DFT results

harmonic transition-state theory on optB88-vdW//rev-vdW-DF2 gives the reaction Hf(N(CH3)2)2* + H* → Hf(N(CH3)2)* + HN(CH3)2* on Hf/N-terminated HfN(100) (remark: the same calculation in rev-vdW-DF2 missed its lab check on barriers; the saddle is only one stage's, and another may be higher; a much lower path may exist; DFT didn't follow the whole path) a log₁₀(k<sub>1</sub>/s⁻¹), forward step, per site with θ = 1 for each adsorbed reactant, T = 200 °C of -14.8, a log₁₀(k<sub>1</sub>/s⁻¹), forward step, per site with θ = 1 for each adsorbed reactant, T = 300 °C of -9.8, a log₁₀(k<sub>1</sub>/s⁻¹), forward step, per site with θ = 1 for each adsorbed reactant, T = 400 °C of -6.4 and a log₁₀(k_−1/s⁻¹), reverse step, per site with θ = 1 for each reacting adsorbate, T = 300 °C of 7.4.
harmonic transition-state theory on r2SCAN+rVV10//rev-vdW-DF2 gives the splitting of adsorbed SiHBr<sub>2</sub> into adsorbed SiBr<sub>2</sub> and one hydrogen adatom on the silicon-terminated (210) face of HfSi (axis lengths b < c < a) (remark: the same calculation in rev-vdW-DF2 missed its lab check on barriers) a log10 of the rate constant of the forward reaction in s⁻¹ at 200 °C of 4.7, a log10 of the rate constant of the forward reaction in s⁻¹ at 300 °C of 6.2, a log10 of the rate constant of the forward reaction in s⁻¹ at 400 °C of 7.3 and a log₁₀(k_−1/s⁻¹), reverse step, per site with θ = 1 for each reacting adsorbate, T = 300 °C of 7.7.
harmonic transition-state theory on rev-vdW-DF2 predicts that the reaction ZrHBr3* → ZrBr3* + H* on Al-terminated D023-ZrAl3(110) (remark: this method missed its lab check on barriers) has a log10 of the rate constant of the forward reaction in s⁻¹ at 200 °C of 6.7, a log10 of the rate constant of the forward reaction in s⁻¹ at 300 °C of 7.9, a log10 of the rate constant of the forward reaction in s⁻¹ at 400 °C of 8.8 and a log₁₀(k_−1/s⁻¹), reverse step, per site with θ = 1 for each reacting adsorbate, T = 300 °C of 11.9.
harmonic transition-state theory on r2SCAN+rVV10//rev-vdW-DF2 gives *Rh(CH<sub>2</sub>CHCH<sub>2</sub>)<sub>3</sub> → *Rh(CH<sub>2</sub>CHCH<sub>2</sub>)<sub>2</sub>(CH<sub>2</sub>CHCH) + *H on CH<sub>2</sub>CHCH<sub>2</sub>*-precovered Rh(211), 2.2 CH<sub>2</sub>CHCH<sub>2</sub>* nm⁻² (slab area 1.78 × 10⁻¹⁴ cm² per cell) (remark: the same calculation in rev-vdW-DF2 missed its lab check on clean surfaces' barriers; the slab's lower magnetic state isn't used; may be too fast, as any rise to the separated fragments isn't counted) a log10 of the rate constant of the forward reaction in s⁻¹ at 200 °C of 10.2, a log10 of the rate constant of the forward reaction in s⁻¹ at 300 °C of 10.7, a log10 of the rate constant of the forward reaction in s⁻¹ at 400 °C of 11.1 and a log₁₀ of the reaction probability per gas-surface collision at 300 °C, without blocking by the layer of 0.0.
harmonic transition-state theory on rev-vdW-DF2 predicts that the reaction cyclo[C(CH3)(O)CHCHCHCH]* → CH3C(O)CHCHCHCH* on Pt(111) (remark: this method missed its lab check on barriers) has a log10 of the rate constant of the forward reaction in s⁻¹ at 200 °C of 5.3, a log10 of the rate constant of the forward reaction in s⁻¹ at 300 °C of 6.8, a log10 of the rate constant of the forward reaction in s⁻¹ at 400 °C of 7.9 and a log10(k_−1/s⁻¹), reverse step, T = 300 °C of 2.4.
harmonic transition-state theory on optB88-vdW//rev-vdW-DF2 predicts that the reaction Ir(cod)(Cp)* + O* → Ir(cod)* + cyclo[CH(O)CHCHCHCH]* on Ir(211) precovered with 7.7 O per nm² (1.82 nm² cell, cod: 1,5-cyclooctadiene) (remark: the same calculation in rev-vdW-DF2 missed its lab check on clean surfaces' barriers; the path may rise further; the barrier may be too low, as DFT didn't follow the whole path; only an estimate, as no saddle converged; may be too fast, as any rise to the separated fragments isn't counted) has a log₁₀(k<sub>1</sub>/s⁻¹), forward step, per site with θ = 1 for each adsorbed reactant, T = 200 °C of -1.5, a log₁₀(k<sub>1</sub>/s⁻¹), forward step, per site with θ = 1 for each adsorbed reactant, T = 300 °C of 1.0 and a log₁₀(k<sub>1</sub>/s⁻¹), forward step, per site with θ = 1 for each adsorbed reactant, T = 400 °C of 2.8.
harmonic transition-state theory on optB88-vdW//rev-vdW-DF2 predicts that the elementary step SiH(CH<sub>3</sub>)<sub>3</sub>* → SiH(CH<sub>3</sub>)<sub>2</sub>* + CH<sub>3</sub>* on Ru(0001) in the presence of 5.9 preadsorbed CH<sub>3</sub> per nm² (slab area 1.02 × 10⁻¹⁴ cm² per cell) (remark: the same calculation in rev-vdW-DF2 missed its lab check on clean surfaces' barriers; an adsorbed state may be short-lived; only an estimate, as no saddle converged; may be too fast, as any rise to the separated fragments isn't counted) has a log10 of the rate constant of the forward reaction in s⁻¹ at 200 °C of 3.4, a log10 of the rate constant of the forward reaction in s⁻¹ at 300 °C of 4.7 and a log10 of the rate constant of the forward reaction in s⁻¹ at 400 °C of 5.6.
harmonic transition-state theory on optB88-vdW//rev-vdW-DF2 predicts that the reaction AlClF* → AlF* + Cl* on Al-terminated NiAl(100) (remark: the same calculation in rev-vdW-DF2 missed its lab check on barriers) has a log10 of the rate constant of the forward reaction in s⁻¹ at 200 °C of 10.5, a log10 of the rate constant of the forward reaction in s⁻¹ at 300 °C of 10.9, a log10 of the rate constant of the forward reaction in s⁻¹ at 400 °C of 11.2 and a log₁₀(k_−1/s⁻¹), reverse step, per site with θ = 1 for each reacting adsorbate, T = 300 °C of 7.1.
harmonic transition-state theory on optB88-vdW//rev-vdW-DF2 predicts that CH<sub>3</sub>O* dissociation to CH<sub>3</sub>* and O* on C54-phase TiSi<sub>2</sub>(131) with mixed Si/Ti termination (indexed with a < b < c) (remark: the same calculation in rev-vdW-DF2 missed its lab check on barriers) has a log10 of the rate constant of the forward reaction in s⁻¹ at 200 °C of -2.5, a log10 of the rate constant of the forward reaction in s⁻¹ at 300 °C of 0.1, a log10 of the rate constant of the forward reaction in s⁻¹ at 400 °C of 1.9 and a log₁₀(k_−1/s⁻¹), reverse step, per site with θ = 1 for each reacting adsorbate, T = 300 °C of -8.8.
harmonic transition-state theory on RPBE//rev-vdW-DF2 predicts that the reaction SiHCl<sub>3</sub>* → SiHCl<sub>2</sub>* + Cl* on Ni-terminated δ-Ni<sub>2</sub>Si(100) (axes b < a < c) precovered with 13.4 Si per nm² (slab area 1.05 × 10⁻¹⁴ cm² per cell) (remark: the reactant is unbound in this method, so this means little) has a log10 of the rate constant of the forward reaction in s⁻¹ at 200 °C of 5.3, a log10 of the rate constant of the forward reaction in s⁻¹ at 300 °C of 6.5 and a log10 of the rate constant of the forward reaction in s⁻¹ at 400 °C of 7.4.
harmonic transition-state theory on optB88-vdW//rev-vdW-DF2 predicts that SiF<sub>2</sub>N(CH<sub>3</sub>)<sub>2</sub>* → SiFN(CH<sub>3</sub>)<sub>2</sub>* + F* on Co/Si-terminated CoSi<sub>2</sub>(110) (remark: the same calculation in rev-vdW-DF2 missed its lab check on barriers) has a log10 of the rate constant of the forward reaction in s⁻¹ at 200 °C of 7.1, a log10 of the rate constant of the forward reaction in s⁻¹ at 300 °C of 8.2 and a log10 of the rate constant of the forward reaction in s⁻¹ at 400 °C of 9.0.
harmonic transition-state theory on r2SCAN+rVV10//rev-vdW-DF2 gives COOH* → CO* + OH* on Si/Ti-terminated Ti<sub>5</sub>Si<sub>3</sub>(0001) (remark: the same calculation in rev-vdW-DF2 missed its lab check on barriers; run without spin, with rev-vdW-DF2's change with spin added; the program warned about an electronic state) a log10 of the rate constant of the forward reaction in s⁻¹ at 200 °C of 12.1, a log10 of the rate constant of the forward reaction in s⁻¹ at 300 °C of 12.2, a log10 of the rate constant of the forward reaction in s⁻¹ at 400 °C of 12.3 and a log₁₀(k_−1/s⁻¹), reverse step, per site with θ = 1 for each reacting adsorbate, T = 300 °C of -8.7.
harmonic transition-state theory on rev-vdW-DF2 gives the reaction AlH3(N(CH3)3)* → AlH3* + N(CH3)3* on Al-terminated θ-CuAl2(001) precovered with 0.5 iPr-amd per nm² (1.83 nm² cell, iPr-amd: N,N'-diisopropylacetamidinate) (remark: this method missed its lab check on clean surfaces' barriers; only an estimate, as no saddle converged; may be too fast, as any rise to the separated fragments isn't counted) a log10 of the rate constant of the forward reaction in s⁻¹ at 200 °C of 6.5, a log10 of the rate constant of the forward reaction in s⁻¹ at 300 °C of 7.7, a log10 of the rate constant of the forward reaction in s⁻¹ at 400 °C of 8.5 and a log₁₀ of the reaction probability per gas-surface collision at 300 °C, without blocking by the layer of 0.0.
harmonic transition-state theory on r2SCAN+rVV10//rev-vdW-DF2 gives N<sub>2</sub>H<sub>4</sub>* dissociation to 2 NH<sub>2</sub>* on Mo(110) with 2.3 ethylcyclopentadienyl (EtCp) per nm² (slab area 1.75 × 10⁻¹⁴ cm² per cell) (remark: the same calculation in rev-vdW-DF2 missed its lab check on clean surfaces' barriers) a log10 of the rate constant of the forward reaction in s⁻¹ at 200 °C of 10.1, a log10 of the rate constant of the forward reaction in s⁻¹ at 300 °C of 10.7, a log10 of the rate constant of the forward reaction in s⁻¹ at 400 °C of 11.1 and a log₁₀(k_−1/s⁻¹), reverse step, per site with θ = 1 for each reacting adsorbate, T = 300 °C of -16.4.
harmonic transition-state theory on optB88-vdW//rev-vdW-DF2 gives the reaction Si2H6* + F* → SiH3SiH2* + HF* on Si-terminated tetragonal MoSi2(112) precovered with 14.5 F per nm² (1.24 nm² cell) (remark: the same calculation in rev-vdW-DF2 missed its lab check on clean surfaces' barriers; the surface itself rearranges; the layer rearranges into a lower form than its reference; the layer has a lower arrangement that the search missed; the barrier may be too high, as the path starts above the reactants' lowest state; the layer rearranges into a higher form than its reference, and a lower one may exist; may include a further rebuilding of the surface) a log₁₀(k<sub>1</sub>/s⁻¹), forward step, per site with θ = 1 for each adsorbed reactant, T = 200 °C of -18.2, a log₁₀(k<sub>1</sub>/s⁻¹), forward step, per site with θ = 1 for each adsorbed reactant, T = 300 °C of -12.9 and a log₁₀(k<sub>1</sub>/s⁻¹), forward step, per site with θ = 1 for each adsorbed reactant, T = 400 °C of -9.1.
harmonic transition-state theory on RPBE//rev-vdW-DF2 predicts that CH<sub>3</sub>C(CH<sub>2</sub>)NCH* → CH<sub>2</sub>C(CH<sub>2</sub>)NCH* + H* on the Ni/Si-terminated NiSi(010) surface (lattice parameters b < a < c) has a log10 of the rate constant of the forward reaction in s⁻¹ at 200 °C of 2.4, a log10 of the rate constant of the forward reaction in s⁻¹ at 300 °C of 4.2, a log10 of the rate constant of the forward reaction in s⁻¹ at 400 °C of 5.5 and a log₁₀(k_−1/s⁻¹), reverse step, per site with θ = 1 for each reacting adsorbate, T = 300 °C of 5.9.